According to DFT (r2SCAN), Al10Fe2Mg in Cmcm, #63 has a density of states at the Fermi level of 0.26 per eV per atom.